Q: What does r²SCAN+rVV10 give for the (211) surface of antiperovskite Sr3PbO (Pm-3m)?
A: The vacuum work function is 2.30 eV.

Q: What does r2SCAN give for the Lu₂Ir₅B₄(010) surface (No. 69)?
A: The vacuum work function is 3.80 eV.

Task: estimate the r2SCAN result for the (211) surface of V2WMo (Fm-3m).
Answer: vacuum work function 4.07 eV

Task: estimate the r²SCAN+rVV10 result for the ScRu₂(112̄2) surface (No. 194).
Answer: vacuum work function 4.19 eV

Task: estimate the r2SCAN result for the (015) surface of Pr3Pd4Ge4 (Immm).
Answer: vacuum work function 3.60 eV

Q: What does r2SCAN give for the CoZnSb₂(022̄1) surface (No. 164) (ISPIN = 1)?
A: The vacuum work function is 4.46 eV.

Q: What does r2SCAN give for the ErRhSn(101̄0) surface (No. 189)?
A: The vacuum work function is 3.69 eV.

Q: What does r2SCAN give for the FeIrO₄(010) surface (No. 65)?
A: The vacuum work function is 6.64 eV.

Q: What does r2SCAN give for the Ni₂Si(210) surface (No. 62) (ISPIN = 1)?
A: The vacuum work function is 5.03 eV.
In experiments on Ni2Si (Pnma), the work function is 4.79 eV (polycrystal).

Task: estimate the r2SCAN result for the Pd₃Pt₂Sb(130) surface (No. 65).
Answer: vacuum work function 4.89 eV

Q: What does r2SCAN give for the Fe₃Pt₄Ga(111) surface (No. 47)?
A: The vacuum work function is 4.72 eV.

Task: estimate the r2SCAN result for the TiVRe₂(221) surface (No. 225).
Answer: vacuum work function 4.18 eV

Task: estimate the r2SCAN result for the FeCo₅Al₄(110) surface (No. 123).
Answer: vacuum work function 4.92 eV

Task: estimate the r2SCAN result for the SrPtSi(520) surface (No. 198).
Answer: vacuum work function 3.51 eV

Task: estimate the r²SCAN+rVV10 result for the La₅Sn₂Ge(201) surface (No. 55).
Answer: vacuum work function 3.27 eV

Task: estimate the r2SCAN result for the (112) surface of LaGa2Al2 (I4/mmm).
Answer: vacuum work function 3.91 eV

Q: What does r²SCAN+D4 give for the Nb₂Se(001) surface (No. 129)?
A: The vacuum work function is 4.02 eV.

Task: estimate the r²SCAN+rVV10 result for the Ti₅Bi(101̄) surface (No. 11).
Answer: vacuum work function 3.93 eV

Task: estimate the r2SCAN result for the FeTi₄S₈(201̄) surface (No. 12).
Answer: vacuum work function 4.73 eV

Q: What does r²SCAN+rVV10 give for the TaBSe(0001) surface (No. 166)?
A: The vacuum work function is 4.94 eV.

Task: estimate the r²SCAN+rVV10 result for the Y₅Ge₃C(0001) surface (No. 193).
Answer: vacuum work function 2.55 eV

Task: estimate the r2SCAN result for the LiY₂Si₂(210) surface (No. 127).
Answer: vacuum work function 3.68 eV

Task: estimate the r2SCAN result for the NiOsO₄(010) surface (No. 65).
Answer: vacuum work function 6.01 eV

Task: estimate the r2SCAN result for the BaAg₂Sn₂(112) surface (No. 139).
Answer: vacuum work function 3.89 eV

Q: What does r2SCAN give for the ZrCuGa(101̄2) surface (No. 194)?
A: The vacuum work function is 3.92 eV.

Task: estimate the r2SCAN result for the (10-11) surface of SrLaNi8B2 (P6/mmm) (no spin).
Answer: vacuum work function 3.22 eV

Task: estimate the r2SCAN result for the ZnMn₄S₈(0001) surface (No. 166).
Answer: vacuum work function 4.90 eV

Q: What does r²SCAN+rVV10 give for the ZrAsTe(011) surface (No. 71)?
A: The vacuum work function is 5.12 eV.

Q: What does r2SCAN give for the (100) surface of AlTi2O5 (Cmcm)?
A: The vacuum work function is 3.24 eV.

Task: estimate the r²SCAN+rVV10 result for the (110) surface of beta-brass (CuZn) (Pm-3m).
Answer: vacuum work function 4.86 eV

Q: What does r²SCAN+rVV10 give for the La₂InTe(111) surface (No. 63)?
A: The vacuum work function is 3.19 eV.

Task: estimate the PBEsol result for the TiIrGe(110) surface (No. 46).
Answer: vacuum work function 4.34 eV